First-principles data

Calculations on InCuLu [P-62m, #189] with r²SCAN yield a bulk modulus B of 90 GPa.
With r2SCAN+rVV10, we obtain for In3Na7Se8 [P-1, #2] a hole mass 13° off the bc-plane normal of 0.44 mₑ, a hole effective mass at 12° from the normal to the ac plane of 2.5 mₑ and a valence-band hole effective mass at an angle of 8° to c of 3.3 mₑ.
With r²SCAN, we obtain for Zr8Si [I4/mmm, #139] a real part of the dielectric constant at a wavelength of 633 nm of -6.5 and an ε2 at 633 nm of 20.
Calculations on CuZnTiP3O12 [R3c, #161] with r2SCAN shifted to the HSE06 gap yield a long-wavelength index of refraction of 2.03, an electronic dielectric constant of 4.13, a refractive index at 589 nm of 2.34, a long-wavelength birefringence of 0.017, a birefringence Δn at 589 nm of 0.045 and a direct absorption onset at α = 1 μm⁻¹ of 2.46 eV.
With r²SCAN, we obtain for Sn2Al3AgLa3 [P-62m, #189] an interband ε2 at 3 eV of 16 and an interband ε2 at 5 eV of 6.5.
With r²SCAN, we obtain for Ba2Al3Si2 [C2/m] an interband ε2 at 0.5 eV of 16, an interband ε2 at 0.75 eV of 16, an interband ε2 at 1 eV of 12, an interband ε2 at 1.25 eV of 14, an interband ε2 at 1.5 eV of 15 and an interband ε2 at 2 eV of 17.
With HSE06, we obtain for lead bromocarbonate [P4/mbm, #127] a computed E_gap of 3.73 eV.
With r²SCAN, we obtain for Mg4AgIn2 [Cmmm] a mean Bader charge on magnesium atoms of 1.41 e, a mean Bader charge on silver atoms of -2.62 e and a mean Bader charge on indium atoms of -1.52 e.
With r²SCAN, we obtain for Pt9In2Al [P4/mmm] a rigidity modulus of 73.2 GPa, an elastic modulus (E) of 198 GPa, a Poisson's ratio of 0.35, a calculated density of 17.7 g cm⁻³, a bulk modulus B of 227 GPa and a universal anisotropy index (5G_V/GR + KV/KR − 6) of 0.35.
With r2SCAN+rVV10, we obtain for C5H4NI [Fdd2, #43] an average electron effective mass of 1.80 mₑ.
Calculations on Co2SmP2 [I4/mmm, #139] with r²SCAN yield a plasma frequency of 3.45 eV, a r.m.s. Fermi speed of 4.04 ×10⁵ m/s, a product of electrical resistivity ρ and carrier mean free path λ of 17.7 ×10⁻¹⁶ Ω m², a minimum plasma energy ħω_p of 3.26 eV, a maximum plasma energy ħω_p of 3.80 eV and a ρ × λ (best axis) of 15.9 ×10⁻¹⁶ Ω m².
With r2SCAN+rVV10, we obtain for AmI3 [Cmcm] an E_f of -1.36 eV/atom.
Calculations on Y8AuSb3Te4 [R-3m] with r2SCAN+rVV10 yield a μ0M of 0.022 T and a spin polarisation at the Fermi level of -48 %.
With r²SCAN, we obtain for Al4Co [Cmmm, #65] a C44 of 90.5 GPa, a C55 of 60.7 GPa and a C66 of 93.6 GPa.
Calculations on YbRbBr3 [Pnma, #62] with r2SCAN shifted to the HSE06 gap + spin-orbit coupling yield a computed onset energy in excess of the band gap Eg of 0.64 eV, a direct absorption onset at α = 10 μm⁻¹ of 3.68 eV, a linear absorption coefficient (direct transitions, 589 nm) of 0.00 per μm and an ideal solar cell efficiency for a 0.5 μm thick absorber with direct absorption only of 6.4 %.
Calculations on HfV2 [I4122] with r²SCAN yield a C11 of 151 GPa, a C12 of 80.9 GPa, a C13 of 106 GPa, a C33 of 195 GPa, a C44 of 28.9 GPa and a C66 of 54.2 GPa.
With r2SCAN+rVV10, we obtain for C28H28CoN2O6 [P-1, #2] a mean N Bader volume of 11.3 Å³, a mean H Bader volume of 6.1 Å³, a mean Co Bader volume of 8.8 Å³, a mean C Bader volume of 9.8 Å³ and a mean O Bader volume of 14.9 Å³.
Calculations on K3Cr(OH)6 [R-3c] with r2SCAN+U yield a mean combined spin moment of each Cr atom and the polarization it induces of 3 μB.
With r²SCAN, we obtain for Pd6HfCa [P4/mmm, #123] a plasma frequency of 3.90 eV, a r.m.s. Fermi speed of 4.78 ×10⁵ m/s, a product of electrical resistivity ρ and carrier mean free path λ of 18.2 ×10⁻¹⁶ Ω m², a minimum plasma energy ħω_p of 3.79 eV, a maximum plasma energy ħω_p of 4.11 eV and a ρ × λ (best axis) of 18.0 ×10⁻¹⁶ Ω m².
Calculations on MoSrF6 [P-1, #2] with HSE06 yield a highest Mo on-site moment magnitude within atom-centered spheres of 1.09 μB.
With r²SCAN, we obtain for AlAgLa [P-62m, #189] a (ρλ)_max (worst transport axis) of 39.6 ×10⁻¹⁶ Ω m².
Calculations on Ir2Rh3Mg [C2/m, #12] with r²SCAN yield a (ρλ)_max (worst transport axis) of 16.4 ×10⁻¹⁶ Ω m².
Calculations on SrMnHf2N4 [Cmcm] with r²SCAN yield a per-atom electron population of the occupied Mn(3d) states of 5.4, an occupied Mn 3d band center relative to the Fermi level of -2.97 eV, a per-atom electron population of the occupied Hf(5d) states of 2.1, an occupied Hf 5d band center relative to the Fermi level of -4.34 eV, a per-atom electron population of the occupied N(2p) states of 4.3 and an occupied N 2p band center relative to the Fermi level of -4.08 eV.
With r2SCAN+rVV10, we obtain for RbAgPuS3 [Cmcm] a mh* (∥ c) of 0.70 mₑ and a hole effective mass along the a axis of 3.7 mₑ.